DFT results

compound, case, method, remark, enthalpy at 298 K relative to the separated reactants [kJ/mol]
the reactant complex of the gas-phase protolysis InF3 + (CH3)3CNH2 → In((CH3)3CNH)F2 + HF, singlet, PW6B95-D3(BJ)//ωB97X-D3(BJ), not checked against measurements, -161.2